Simulation summary

Formula; Symmetry; Method; Result
Li10AuN3; Pmmm; r2SCAN+rVV10, averaged at 300 K; direction-averaged hole mass 1.24 mₑ
Li7P2Cl; R3m; DFT-r2SCAN; "D_calc 1.47 g/cm3; cohesive energy E_c 2.92 eV per atom"